Calculated properties

formula	space group	case	method	remark	result
clean Ni(111)	-	ordered monolayer of the carboxylic acid C13H10O2 (R-COOH → RCOO* + ½ H2, R = biphenyl-4-yl), 3.85 molecules/nm², 2 per cell	r²SCAN+rVV10 on rev-vdW-DF2 geometries	this kind of calculation missed its lab check; such changes were mostly too negative	work function difference (coated minus uncoated) -1.47 eV
GaN	-	(Mn_Ga + As_N) complex, charge +2, spin 1, about C3v symmetry, nucleus: Ga with 4 N at 1.93 to 2.03 Å, 3.26 Å from the atom with the most spin, mean of 6 alike	PBEsol on HSE06 geometries	-	e²qQ/h for ⁶⁹Ga 25.3 MHz; integrated spin magnetization in the atom's Voronoi volume 0.006 electrons
α-cristobalite SiO2(101) with 4.9 single silanols per nm²	-	reaction O-H* + Pd(acac)2 → O-Pd(acac)* + Hacac (first ligand exchange), 1.63 nm² cell	r²SCAN+rVV10	-	position of the slab's highest filled level on the vacuum scale prior to the reaction step -8.31 eV; energy of the slab's lowest unoccupied state relative to the vacuum level before reaction -1.60 eV; outward dipole change Δμ per cell (TS − initial surface) 0.52 e Å; Hirshfeld atomic charge q of the H reaction center at the transition state 0.10 e
the gas-phase protolysis Ru(CH3)Cp(CO)2 + CH3CH2OH → Ru(CH3CH2O)Cp(CO)2 + CH4	-	-	PW6B95-D3(BJ)//ωB97X-D3(BJ)	the same calculation in ωB97M-V missed its lab check on transition metals' reaction enthalpies	enthalpy change from reactants to products at 298 K -0.1 kJ mol⁻¹
a-Ga-Zn-O (cation ratio Ga:Zn = 1:1)	-	O atom (bonded to 3 Ga and 1 Zn; to 3 Ga without the defect; 3.84 Å from the defect) at an O vacancy (charge +2; the missing O was bonded to 2 Ga and 1 Zn; nearest metals Ga at 2.0 Å, Ga at 2.1 Å, Zn at 2.1 Å, Ga at 2.2 Å and Ga at 3.2 Å)	r²SCAN	such values missed their lab check; a learned potential made the glass; includes a lasting rearrangement of the glass	¹⁷O QCC (C_Q) 3.77 MHz; quadrupolar asymmetry 0.36
the reaction Rh(EtCp)(chd)* → Rh(cyclo[CH2CHCHCHCHCH])(EtCp)* + H* on Rh(211) precovered with 7.3 CO per nm²	-	1.78 nm² cell, chd: 1,3-cyclohexadiene	harmonic transition-state theory on rev-vdW-DF2	this method missed its lab check on clean surfaces' barriers; the barrier may be far too high, as the path may not begin at the reactant's lowest pose; the barrier may be too low, as DFT didn't follow the whole path; may be too fast, as any rise to the separated fragments isn't counted	200 °C forward rate constant, log10(k/s⁻¹) -3.5; 300 °C forward rate constant, log10(k/s⁻¹) -0.6; 400 °C forward rate constant, log10(k/s⁻¹) 1.4; log10 of the probability of reaction per impinging gas molecule at 300 °C, provided the layer does not block it 0.0
amorphous InGaZnO4 cooled from the melt at 3 K/ps	-	random O atom, in the absence of defects	LAK with a full core hole on r²SCAN geometries	such values missed their lab check; a learned potential made the glass	max E_centroid across 64 sites for O K-edge XAS (528–548 eV, 1 eV broadening, calibrated on the measured ZnO peak) 539.11 eV; 1σ spread of the O K-edge absorption centroid over 64 sites 0.27 eV; center of gravity of the O K-edge absorption between 528 and 548 eV, averaged over the 8 sites with 2 Ga and 1 Zn nearest neighbors (1 eV broadening, calibrated against the experimental ZnO peak) 538.75 eV; center of gravity of the O K-edge absorption between 528 and 548 eV, averaged over the 3 sites with 1 Ga and 3 Zn nearest neighbors (1 eV broadening, calibrated against the experimental ZnO peak) 538.39 eV; center of gravity of the O K-edge absorption between 528 and 548 eV, averaged over the 5 sites with 2 In and 1 Ga nearest neighbors (1 eV broadening, calibrated against the experimental ZnO peak) 538.43 eV
OH-terminated α-Al2O3(0001) with 15.3 bridging OH nm⁻²	-	band of the symmetric Mo-F stretch of F bonded to Mo (one mode per cell) at the reacting site after the step O-H* + O-MoF5* → (O)2MoF4* + HF (earlier: MoF6 binds at O-H and loses F as HF), simulation cell of 1.4 nm²	rev-vdW-DF2	such values missed their lab check in r2SCAN+rVV10; the product may have lower forms; less sure, as it couples to atoms that were held	harmonic frequency 603 cm^-1
TiAl	No. 123	L1₀ structure, [100] tensile loading, all other stress components relaxed	r²SCAN	run without spin, though a magnetic state lies lower at the highest stress; past the first instability in r2SCAN	separation of the neighboring titanium atoms pulled apart most under tensile loading to 15% strain 3.029 angstrom; separation of the neighboring titanium atoms pulled apart most under tensile loading to 17.5% strain 3.094 angstrom
InP	No. 216	interstitial H at the In core of the 30° Shockley partial, Burgers vector 1/6⟨112⟩, line along ⟨110⟩, glide plane (111), core structure: glide set, with its core atoms paired along the line, one defect per 16.7 Å of line	HSE06 on r²SCAN geometries	the same calculation in r2SCAN missed its lab check in Si; includes the potential of a charged line, which depends on the cell	dislocation binding energy of the defect with charge +1, positive if attractive 1.23 eV
GaP	-	P_Ga, M_tot = 0 μ_B at q = +2, M_tot = 1 μ_B at q = +1	DD-r²SCAN	such values missed their lab check	emission bandwidth at 0 K for electron capture by a center of charge +2 0.14 eV; emission bandwidth at 0 K for hole capture by a center of charge +1 0.25 eV
Nb	No. 229	free-standing 0.7 nm thick (110) film, slab of 3 atomic layers, ordered N adlayer (6.4 atoms/nm²) on the top surface, 300 K, transport along [1-1-1]	RPBE on rescaled r²SCAN geometries	not checked against measurements	ballistic electrical conductance per unit width with a rigid -0.2 eV shift of the Fermi level 8.42 G₀/nm; ballistic electrical conductance per unit width with a rigid -0.1 eV shift of the Fermi level 8.76 G₀/nm; ballistic electrical conductance per unit width with a rigid +0.1 eV shift of the Fermi level 8.96 G₀/nm; ballistic electrical conductance per unit width with a rigid +0.2 eV shift of the Fermi level 9.58 G₀/nm
ferroelectric orthorhombic HfO2	-	(Ti_Hf + F_O) complex, charge -1, spin 1, on the O site with 3 Hf at a mean 2.10 Å, about C1 symmetry, nucleus: O with 3 Hf at 2.10 to 2.16 Å and 1 Ti at 2.19 Å, 2.19 Å from the atom with the most spin	HSE	the electron may be partly the host's own	oxygen-17 hyperfine interaction tensor eigenvalue closest to zero -1.09 MHz; ¹⁷O A-tensor eigenvalue of intermediate magnitude 1.66 MHz; ¹⁷O principal hyperfine coupling constant (largest in magnitude) 2.86 MHz; core contribution to the ¹⁷O Fermi contact term 0.53 MHz
W	No. 229	Ta on W's site at the 1/2⟨111⟩ 71° mixed dislocation, Burgers vector b = 1/2⟨111⟩, ξ = ⟨111⟩, glide on (110), linear defect density of 1 per 8.2 Å	RPBE on PBEsol geometries	the same calculation in r2SCAN missed its lab check	Eb to the dislocation, positive if attractive 0.25 eV
loss of one F atom from adsorbed SiFCH3 to the surface, forming SiCH3* and F*, on Si-terminated Mo5Si3(110)	-	-	harmonic transition-state theory on r²SCAN+rVV10//rev-vdW-DF2	the same calculation in rev-vdW-DF2 missed its lab check on barriers	200 °C forward rate constant, log10(k/s⁻¹) 4.0; 300 °C forward rate constant, log10(k/s⁻¹) 5.5; 400 °C forward rate constant, log10(k/s⁻¹) 6.6; log10 of the reverse rate constant in s⁻¹ at 300 °C, per site at unit coverages 7.7
gaseous ethyldimethylamine (NEtMe2)	-	C atom (bonded to 2 H, N and C), isolated-molecule calculation	CCSD(T) with a fixed core hole on r²SCAN+rVV10 geometries	-	C 1s XPS peak shift in binding energy, referenced to C with 4 bonded H neighbours in CH4 vapour 0.38 eV
a-Ga-Zn-O (cation ratio Ga:Zn = 1:2)	-	Zn atom (neighbours O at 1.89, 1.98 and 1.99 Å; nearest metal Zn at 2.72 Å; 2.09 Å from the defect) at an O vacancy (charge +2; the missing O was bonded to 1 Ga and 3 Zn; nearest metals Zn at 2.1 Å, Ga at 2.3 Å, Zn at 2.5 Å, Zn at 2.7 Å and Zn at 2.9 Å)	LAK on r²SCAN geometries	such values missed their lab check; a learned potential made the glass; includes a lasting rearrangement of the glass	⁶⁷Zn quadrupolar coupling constant C_Q 39.8 MHz; quadrupolar asymmetry 0.58
AlN	-	(H_i + Ti_Al) complex, charge -1, spin 1/2, about Cs symmetry, nucleus: Al with 4 N at 1.86 to 1.90 Å, 3.13 Å from the atom with the most spin	HSE	the isotropic part lacks core polarization	aluminum-27 A-tensor principal value closest to zero 16.8 MHz; intermediate-magnitude principal value of the ²⁷Al hyperfine tensor 17.7 MHz; principal ²⁷Al hyperfine coupling of largest magnitude 19.3 MHz
reaction Mo((CH3)3CN)2(N(CH3)2)2(g) + 2 SiH4(g) → MoSi2(s) + 2 CH3C(CH2)CH3(g) + 2 CH3NCH2(g) + 6 H2(g) + N2(g)	-	-	r²SCAN+rVV10//rev-vdW-DF2	this method missed its lab check, putting depositions too far uphill	reaction energy from total electronic energies 2.53 eV; free energy change of the reaction at 200 °C, 1 bar of each gas -3.46 eV; free energy change of the reaction at 300 °C, 1 bar of each gas -4.52 eV; free energy change of the reaction at 400 °C, 1 bar of each gas -5.60 eV
V_Ga near the interface of pseudomorphic Al0.25Ga0.75N on GaN(0001)	-	4.2 Å into the Al0.25Ga0.75N from interface 1, the Ga face, (0001), of GaN against Al0.25Ga0.75N, at a site bonded to 4 N, Fermi level at the VBM of GaN, against α-Ga	HSE	one site in one model; the defect moves or rebonds away from this site; not converged with the cell's size; a hybrid's energy for a metal is a doubtful reference; not checked against measurements	ΔHf (q = +4) 5.35 eV; ΔHf (q = +3) 5.42 eV
gas-phase formation of Sn(C2H5)3(CH3) and Zn(C2H5)(CH3) from Sn(C2H5)2(CH3)2 and Zn(C2H5)2 via ligand exchange	-	-	transition-state theory with Eckart tunneling on ωB97M-V//ωB97X-D3(BJ)	not checked against measurements	log10 of the reaction efficiency k/k_coll at 100 °C in the high-pressure limit -25.8; log10 of the reaction efficiency k/k_coll at 200 °C in the high-pressure limit -21.9; log10 of the reaction efficiency k/k_coll at 300 °C in the high-pressure limit -19.4; log10 of the reaction efficiency k/k_coll at 400 °C in the high-pressure limit -17.5
monoclinic Ga2O3	-	(S_O + Mg_Ga) complex, charge 0, spin 1/2, on the O site with 3 Ga at a mean 1.91 Å and the Ga site with 6 O at a mean 2.00 Å, about C1 symmetry, nucleus: O with 3 Ga at 1.86 to 2.03 Å and 1 Mg at 2.14 Å, 2.98 Å from the atom with the most spin	HSE	this charge is never the stable one; the sign means little, as η is near 1	¹⁷O quadrupolar coupling constant CQ 3.15 MHz; η_EFG 0.92
zinc-blende GaAs	F-43m	O on As's site next to Si on As's site, charge -1, spin 1/2, about C1 symmetry, nucleus: Ga with 3 As at 2.46 to 2.47 Å, with the most spin	r²SCAN on HSE06 geometries	this charge is never the stable one	integrated spin magnetization in the atom's Voronoi volume 0.387 electrons
ZnTe	-	Sn_Te, net charge -2 per defect, number density 1 x 10^20/cm^3, scattering by free charge carriers excluded	HSE06 (partly with r²SCAN force constants) + T-matrix and Boltzmann transport	the same calculation in r2SCAN missed its lab check on dopants that give free carriers; the change in the bonds probably reaches beyond the atoms calculated	LTC at 300 K with the defect modelled solely by its mass difference ΔM 17.9 W m⁻¹ K⁻¹
HfSiO4	No. 141	(H_i + La_Hf) complex, charge -1, spin 1/2, about C1 symmetry, nucleus: O with 1 Si at 1.64 Å and 2 Hf at 2.12 to 2.20 Å, 2.14 Å from the atom with the most spin	DD-PBE0 on HSE06 geometries	this charge is never the stable one	¹⁷O Fermi contact term -26.5 MHz; anisotropic part b of the ¹⁷O hyperfine interaction (A∥ = a_iso + 2b) -8.18 MHz; ¹⁷O quadrupolar coupling constant CQ 2.83 MHz; integrated spin magnetization in the atom's Voronoi volume 0.044 electrons
GeSe glass	-	reaction Ge-Se + H2 → Ge-H + H-Se of one molecule with one Ge-Se bond, 3 typical bonds, averaged	PBE0-D3(BJ) on r²SCAN+rVV10 geometries	barely checked against measurements; a learned potential made the glass; probably about 0.2 eV too low, to judge by coupled cluster on molecules; many such bonds gave no path; at some sites the attacked bond doesn't fully break; at some sites it includes a lasting rearrangement of the glass	E(TS) − E(free molecule) − E(empty glass) 1.87 eV
orthorhombic (Pca2_1) Hf0.5Zr0.5O2(001) ferroelectric capacitor with Ti-terminated TiN(111) electrodes at zero bias	-	8 cation planes thick, ordered alloy, rock-salt TiN strained to fit the film, abrupt single-domain model, polarization counted from cubic fluorite, polarized from bottom to top, with one added O atom between cation planes 5 and 6 from the bottom, one per 79 Å², neutral cell, planes counted from the interface that the polarization points away from	r²SCAN+rVV10	not checked against measurements; the added atom left the layer that it was put in; the film became distorted at an interface	band shift ΔE in cation layer 7 (defective minus pristine, Fermi levels aligned) -0.12 eV; band shift ΔE in cation layer 8 (defective minus pristine, Fermi levels aligned) -0.02 eV
ZnF2 (110) surface	-	reaction Zn(OiPr)* + F* → Zn vacancy + ZnF(OiPr)(g) at a top Zn atom (originally bonded to 5 F), cell area 1.65 nm²	HSE06-D3(BJ)//r²SCAN+rVV10	not checked against measurements	desorption energy (E_des) of the etch product 4.13 eV
a-In-Zn-O (cation ratio In:Zn = 1:3)	-	Zn atom (bonded to 4 O; 3.90 Å from the defect) (the higher in coupling of 2 such) at an O vacancy with one H 3.5 Å away (charge -1; as H on metal; the missing O was bonded to 1 In and 3 Zn; the metals nearest to the vacant site are Zn at 1.5 Å, Zn at 2.0 Å, Zn at 2.1 Å, In at 2.1 Å and In at 3.5 Å)	LAK on r²SCAN geometries	such values missed their lab check; a learned potential made the glass; it may ionize in a larger cell; metals trap two of the electrons, and in HSE06 such forms are almost never as stable as charge +1	⁶⁷Zn quadrupolar coupling constant C_Q 20.9 MHz
NF3 adsorbate on the clean (110) face of rutile-structured SnO2	-	coverage 0.78 × 10¹⁴ cm⁻², molecular state	RPBE-D3//r²SCAN+rVV10	not checked against measurements; depends on the slab's thickness; at best metastable, as a reacted form is lower in r2SCAN+rVV10	electronic adsorption energy ΔE_ads, exothermic negative -0.20 eV
SiCH3 adsorbate on Si-terminated NbSi2(10-12) bearing 9.8 C atoms nm⁻²	-	A = 1.53 nm²	r²SCAN+rVV10//rev-vdW-DF2	the same calculation in rev-vdW-DF2 missed its lab check on clean surfaces; the surface itself rearranges; the layer rearranges into a lower form than its reference; the search may have missed a lower arrangement of the layer; may include a further rebuilding of the surface; the layer is metastable	formation energy w.r.t. CH4(g) + SiH4(g) + H2(g) 0.81 eV; ΔE_ads relative to the clean surface (positive = weaker adsorption) 1.43 eV
SiHCl3 adsorbed on the N(CH3)2-precovered Si-terminated TaSi2(10-12) surface (3.9 N(CH3)2/nm²)	-	A = 1.53 nm²	r²SCAN+rVV10//rev-vdW-DF2	the same calculation in rev-vdW-DF2 missed its lab check on clean surfaces; an adsorbed state may be short-lived	ΔE_ads relative to the clean surface (positive = weaker adsorption) 0.06 eV